First-principles data

Ru₂Y₅O₁₂ [C2/m] by HSE06, on the structure from r²SCAN => electronic contribution to the dielectric constant 5.27
Ti₄SiN₃ [P6₃/mmc], (101̄0) face by r²SCAN => r²SCAN adsorption energy of O -1.757 eV
rock-salt tin monotelluride by optB86b-vdW => magnetic moment 0.0 Bohr magnetons per atom
In7AlSi8O28 [C2], (100) surface by r²SCAN => E_surf 1.1 J/m2